Calculated properties

Sc2Sb2Se3Te3 (Cm), sheet, 1 layer; HSE06+D3(BJ) (remark: doubtful); electron affinity: 4.02 eV